First-principles data

| Formula | Case | Theory | Remark | Thermochemical threshold Eth(0 K) [eV] |
|---|---|---|---|---|
| the gas-phase dissociative electron attachment e⁻ + c-C4F7 → c-C4F6⁻ + F | parent molecule: heptafluorocyclobutyl radical | B2GP-PLYP-D3(BJ)//ωB97X-D3(BJ) | not checked against measurements | 1.60 |
| the gas-phase dissociative ionization e⁻ + BMe2(NH2) → BMe(NH2) + CH3⁺ + 2 e⁻ | - | ωB97M-V//ωB97X-D3(BJ) | not checked against measurements | 14.24 |
| the gas-phase dissociative electron attachment e⁻ + In(O2CH) → In + O2CH⁻ | - | B2GP-PLYP-D3(BJ)//ωB97X-D3(BJ) | not checked against measurements | 1.05 |
| dissociative electron ionisation of an isolated ZrH2Cl2 molecule into ZrH2Cl⁺, atomic chlorine and 2 outgoing electrons | - | r2SCAN-D4//ωB97X-D3(BJ) | not checked against measurements | 12.73 |
| dissociative (e,2e) reaction of gas-phase CoFCl2 leading to neutral CoFCl and the Cl⁺ ion | - | PBE0-D3(BJ)//ωB97X-D3(BJ) | not checked against measurements | 15.04 |
| dissociative electron ionisation of an isolated WO2H2 molecule into WO2H⁺, atomic hydrogen and 2 outgoing electrons | - | ωB97M-V//ωB97X-D3(BJ) | not checked against measurements | 12.52 |
| gas-phase dissociative ionization e⁻ + AlH2(OSiMe3) → AlH(OSiMe3)⁺ (rearranged) + H + 2 e⁻ | - | B2GP-PLYP-D3(BJ)//ωB97X-D3(BJ) | not checked against measurements | 9.99 |
| the gas-phase ion-pair formation e⁻ + FeOF → FeO⁺ + F⁻ + e⁻ | - | r2SCAN-D4//ωB97X-D3(BJ) | not checked against measurements; a ground state's spin is unsure | 10.43 |
| dissociation of an isolated TiCl4 molecule into TiCl3 and Cl⁻ upon capture of a free electron | - | PBE0-D3(BJ)//ωB97X-D3(BJ) | not checked against measurements | 0.27 |
| dissociative (e,2e) reaction of gas-phase SnF4(CO) leading to neutral SnF3(CO) and the F⁺ ion | - | PBE0-D3(BJ)//ωB97X-D3(BJ) | not checked against measurements | 21.93 |
| gas-phase DI channel e⁻ + CHF=CH → 2e⁻ + C2HF + H⁺ | parent molecule: 2-fluorovinyl radical | B2GP-PLYP-D3(BJ)//ωB97X-D3(BJ) | not checked against measurements | 15.56 |
| the gas-phase dissociative ionization e⁻ + ZnEt(tBu) → Zn(tBu)⁺ + C2H5 + 2 e⁻ | - | ωB97M-V//ωB97X-D3(BJ) | not checked against measurements | 9.29 |
| dissociative (e,2e) reaction of gas-phase CHFI leading to neutral CHF and the I⁺ ion | - | CCSD(T)//ωB97X-D3(BJ) | not checked against measurements | 12.27 |
| electron-induced heterolytic cleavage RuO2(OH) → RuO(OH)⁺ + O⁻ in the gas phase | - | r2SCAN-D4//ωB97X-D3(BJ) | not checked against measurements | 12.35 |
| gas-phase dissociative ionization e⁻ + MoO2Cl(OtBu) → MoO2(OtBu) + Cl⁺ + 2 e⁻ | - | r2SCAN-D4//ωB97X-D3(BJ) | not checked against measurements | 17.51 |
| gas-phase dissociative electron attachment e⁻ + Zr(NMe2)2 → Zr(NMe2) + NMe2⁻ | - | PBE0-D3(BJ)//ωB97X-D3(BJ) | not checked against measurements; a ground state's spin is unsure | 3.47 |
| gas-phase dissociative ionization e⁻ + Rh(allyl)(CO) → Rh(allyl)⁺ + CO + 2 e⁻ | - | B2GP-PLYP-D3(BJ)//ωB97X-D3(BJ) | not checked against measurements | 9.24 |
| gas-phase dissociative electron attachment e⁻ + SnCl2(NEt2) → SnCl2⁻ + NEt2 | - | ωB97M-V//ωB97X-D3(BJ) | not checked against measurements | -0.55 |
| gas-phase ion-pair formation e⁻ + In(vinyl) → In⁺ + C2H3⁻ + e⁻ | - | PBE0-D3(BJ)//ωB97X-D3(BJ) | not checked against measurements | 7.79 |
| gas-phase dissociative electron attachment e⁻ + TiCp(OH)3 → Ti(OH)3 + Cp⁻ | - | r2SCAN-D4//ωB97X-D3(BJ) | not checked against measurements | 1.37 |
| gas-phase ion-pair formation e⁻ + MoCp2(NH2)2 → MoCp(NH2)2⁺ + Cp⁻ + e⁻ | - | r2SCAN-D4//ωB97X-D3(BJ) | not checked against measurements; a ground state's spin is unsure | 6.33 |
| dissociative (e,2e) reaction of gas-phase PdOBr leading to neutral PdO and the Br⁺ ion | - | ωB97M-V//ωB97X-D3(BJ) | not checked against measurements | 13.97 |
| gas-phase dissociative ionization e⁻ + RuMeF → RuF⁺ + CH3 + 2 e⁻ | - | r2SCAN-D4//ωB97X-D3(BJ) | not checked against measurements | 10.71 |
| OH⁻ formation from Os(OH)2 by gas-phase DEA with loss of neutral Os(OH) | - | r2SCAN-D4//ωB97X-D3(BJ) | not checked against measurements; a ground state's spin is unsure | 2.75 |